With rev-vdW-DF2, we obtain for Mg in place of one Ir atom 0.7 Å below the stepped Ir(211) surface a vertical offset of Mg above the highest atoms of the clean substrate of -0.15 Å, a Mg displacement from the ideal lattice site of 0.62 Å, a distance from the magnesium atom to its nearest iridium neighbor of 2.73 Å, a net Bader charge of Mg of 1.50 e and a maximum host-atom displacement of 0.07 Å.

With r2SCAN, we obtain for an O atom (bonded to 2 Ga and 1 Zn; 3.30 Å from the defect) at an O vacancy holding one H (charge +1; as H on metal; the missing O was bonded to 1 In and 2 Zn; nearest metals Zn at 2.0 Å, In at 2.1 Å, Zn at 2.3 Å, Ga at 2.8 Å and Ga at 3.0 Å) in amorphous-phase InGaZnO4 (remark: not checked against measurements; a learned potential made the glass; without the cell's charged background, about 0.2 eV higher per unit of positive charge; with the core hole its sign may differ) an initial-state oxygen 1s core-electron binding energy minus its mean value in the film without defects of 0.11 eV and a ΔEB(O 1s, initial state) with respect to the same site in the defect-free cell of 0.16 eV.

Calculations on CH2NH2 adsorbed on N/Ti-terminated TiN(100) with rev-vdW-DF2 (remark: this method missed its lab check) yield a formation energy w.r.t. CH4(g) + NH3(g) + H2(g) of 0.86 eV.

Calculations on interstitial O in amorphous In-Ga oxide (In:Ga = 3:1) (at a site where it rests at charge 0 as a peroxide ion, with O bonded to In at 2.20 Å, In at 2.24 Å, and O bonded to Ga at 1.89 Å, In at 2.14 Å, Fermi level at the conduction band minimum, against ½O2) with HSE06 (remark: a learned potential made the glass; not checked against measurements, and a related check on crystals missed; one site in one model) yield a defect formation energy, q = 0 of 0.71 eV and a defect formation energy, q = -2 of -0.40 eV.

Calculations on the reaction AlMe2(OiPr) → AlMe(OiPr)* + Me* (AlMe2(OiPr) = isopropoxodimethylaluminium) at a full inhibitor layer of butanethiol (bound by BuSH → C4H9S* + ½ H2; 6.1 per nm²), less one molecule per cell, on bare Cu(111) (1.48 nm² cell) with r2SCAN+rVV10 yield a reacting Al-C distance at the transition state of 2.22 Å, a reacting Al-Cu distance at the transition state of 2.87 Å and a reacting C-Cu distance at the transition state of 2.09 Å.

With HSE06-D3(BJ)//r2SCAN+rVV10, we obtain for tricarbonyl(trimethylenemethane)ruthenium adsorbed on a full inhibitor layer of butylphosphonic acid (bound by BuPO3H2 + OH* → PC4H10O3* + H2O; 5.6 per nm²) on Cu2O(100) with 5.6 bridging OH/nm² (model of native copper oxide) (1.43 nm² cell) (remark: not checked against measurements) a molecular E_ads, negative for exothermic adsorption of -0.38 eV.

With ωB97M(2)//PBE0-D3(BJ), we obtain for the gas-phase reaction MoO2Cl → MoOCl + O (remark: not checked against measurements) a ΔH_298K of reaction of 623.8 kJ/mol.

With PBE0-D3(BJ)//ωB97X-D3(BJ), we obtain for gaseous IrCp(PF3) (name: (cyclopentadienyl)(trifluorophosphine)iridium) (remark: not checked against measurements; a ground state's spin is unsure) an IE_v of 7.23 eV, an adiabatic ionisation potential (AIP) of 6.88 eV, a vertical electron affinity (VEA) of 1.29 eV and an EA (adiabatic) of 1.73 eV.

With HSE06, we obtain for the complex formed by substitutional silicon and interstitial hydrogen in diamond-cubic germanium (at the measured lattice, charge -1, C3v symmetry, local vibrational mode: the 3rd highest of 3, 2-fold degenerate) (remark: the cell may be too small) a harmonic wavenumber for a supercell of 64 lattice sites with single-k-point sampling of 416 1/cm.

Calculations on the reaction Hf-O + H2O → Hf-OH + H-O of one molecule with one Hf-O bond in vitreous Hf2Si2O5N2 (at one 2.11 Å bond picked as typical, with the attacked Hf bonded to 4 O and 2 N, and the leaving O to 1 Si and 2 Hf at angles of 97° and 100° to the bond) with r2SCAN+rVV10 (remark: not checked against measurements; a learned potential made the glass; other bonds change too; the search is unsure in glasses with a metal) yield a pre-reactive complex energy relative to the separated reactants (free molecule and empty glass) of -0.66 eV.

Calculations on interstitial carbon near the interfaces of SiO2 on the polar basal faces of 4H-SiC (2.2 Å into the amorphous SiO2 from interface 2, the C face, (000-1), of 4H-SiC against SiO2, bonded to 2 O + 1 Si at charge +2, bonded to 1 O + 2 Si at charge -2) with HSE06 (remark: one site in one model) yield a spin-only total magnetic moment of the supercell, charge state +1 of 1 Bohr magnetons, a length of the shortest bond formed by the C atom, with O, charge state +1 of 1.164 Å, an IAO-based partial atomic charge on C at total charge +1 of -0.01 e and a largest atomic Hirshfeld spin population, on O, charge state +1 of 0.37 Bohr magnetons.

With r2SCAN on r2SCAN+rVV10 geometries, we obtain for a surface Ru atom (bonded to O and 9 Ru, and to C of the adsorbate; 1.1 Å below the adsorbate-free surface's top heavy atom) beside intact adsorbed butanal on O(2×2)/Ru(0001) surface with hcp-site O at 1/4 ML coverage (coverage 0.99 per nm²) a Q_Bader of Ru (ground state) of 0.31 e and a QTAIM charge of Ru in the presence of the core hole, including the hole's charge of -0.03 e.